AlB2-type YB₂ (space group P6/mmm), (11-22) slab; r2SCAN; surface energy σ: 1.99 J/m²